First-principles data

Calculations on the ligand transfer F* + HBr → Br* + HF, which hands Br to a top Ga atom (originally bonded to 5 F) on GaF3(01-12) at its fivefold site (2.01 nm² cell) with r²SCAN+rVV10 yield a d(Br–Ga) of the new bond in the product of 2.65 Å.